Compound, Space group, Case, Method, Remark, Computed band gap [eV]
tetragonal CuAl3As2S2, "P-4m2, No. 115", -, HISS, -, 2.68
tetragonal Cu2FeBr4, "I-42m, No. 121", -, r2SCAN+rVV10, -, 0.55
trigonal Sr3Li2Mg2P4, "P-3m1, No. 164", -, HSE06, -, 1.88
CdSiAsP, I212121, on the lattice of ZnSiAsP, PBEsol, -, 1.14
monoclinic C2BiO3, "C2/m, No. 12", -0.8% biaxial strain parallel to (100), rVV10, -, 2.07
tetragonal GdCo2Si2, "I4/mmm, No. 139", -, PBEsol+DMFT, 4f levels left out, 0.00
tetragonal K2LiScI2Br4, "I4/m, No. 87", +1.5% biaxial strain parallel to (110), HSE06, -, 4.14
rhombohedral CsRbHCl, "R3m, No. 160", -0.8% biaxial strain parallel to (0001), MS-PBEl, -, 3.87